bare, unpassivated (110) NiAl, C atom (in C4F4; bonded to F and C, and to Ni and Al of the surface) of reacted hexafluorobutadiene (split into 2 × F (on Al) and C4F4 (on Al and Ni)), surface coverage 1.08 nm⁻² | r2SCAN+rVV10 (remark: other products may be lower) | d(C–F): 1.37 Å | bonded C–C distance: 1.38 Å | interatomic distance of the C-Ni bond (adsorbate to substrate): 1.91 Å | interatomic distance of the C-Al bond (adsorbate to substrate): 2.25 Å | height along the surface normal, measured from the adsorbate-free slab's topmost heavy atom: 1.6 Å
(Zn, O)-codoped GaN in the layered hexagonal structure (buckling fixed at zero, 8.33% cation and 8.33% anion substitution, respectively), fully relaxed Ga₄₄Zn₄N₄₄O₄ supercell, one special quasi-random structure | HSE06 on r2SCAN+rVV10 geometries (remark: this method missed its lab check) | computed E_gap (counting any defect levels): 2.64 eV